Task: estimate the HSE06+D3 result for Br$_{4}$Cl$_{2}$LaLu (C2, No. 5).
Answer: density 3.940 g/cm³, mean distance to the nearest neighbour 2.703 Å, lattice constant a 7.364 Å, lattice constant b 12.39 Å, lattice constant c 6.932 Å and β of the conventional cell 110.2 °

Q: What does HSE give for AlCoInSe$_{4}$ (I$\bar{4}$, No. 82)?
A: The density is 4.689 g/cm³, the mean distance to the nearest neighbour is 2.435 Å, the lattice constant a is 5.769 Å, the lattice constant c is 10.99 Å and the mean distance from the Co site to its 4 nearest neighbours is 2.459 Å.

Q: What does GGA-PBEsol give for Co$_{7}$Fe (Fm$\bar{3}$m, No. 225) ((001) in-plane biaxial strain of +2%)?
A: The density is 9.143 g/cm³, the mean distance to the nearest neighbour is 2.451 Å, the shortest distance from Fe to its first shell of neighbours is 2.451 Å, the longest distance from Fe to its first shell of neighbours is 2.506 Å and the strain normal to the (001) plane is -2.542 %.

Task: estimate the GGA-PBEsol result for CuO$_{3}$Sc (R$\bar{3}$c, No. 167).
Answer: density 5.307 g/cm³, mean distance to the nearest neighbour 1.948 Å, lattice constant a 5.271 Å, lattice constant c 12.21 Å and mean distance from the Sc site to its 3 nearest neighbours 2.034 Å

Task: estimate the r²SCAN result for Cd3MgS2Te2 (R3m).
Answer: density 4.778 g/cm³, mean distance to the nearest neighbour 2.588 Å, lattice constant a 4.373 Å, lattice constant c 42.86 Å and mean distance from the Mg site to its 4 nearest neighbours 2.664 Å

Task: estimate the GGA-PBEsol result for Ag$_{7}$Mo (I4/mmm, No. 139) (remark: not the ground state; doubtful).
Answer: density 10.49 g/cm³, mean distance to the nearest neighbour 2.873 Å, lattice constant c 8.161 Å and mean distance from the Mo site to its 12 nearest neighbours 2.877 Å

Q: What does r²SCAN give for F$_{2}$SeTh (Pmmn, No. 59)?
A: The density is 8.349 g/cm³, the mean distance to the nearest neighbour is 2.590 Å, the lattice constant a is 4.157 Å, the lattice constant b is 5.463 Å, the lattice constant c is 6.114 Å and the mean distance from the Se site to its 16 nearest neighbours is 3.275 Å.

Task: estimate the r²SCAN result for IrO$_{6}$Sr$_{2}$Ti (C2/m, No. 12).
Answer: density 7.046 g/cm³, mean distance to the nearest neighbour 2.084 Å, lattice constant a 9.603 Å, lattice constant b 5.538 Å, lattice constant c 5.557 Å and β of the conventional cell 125.4 °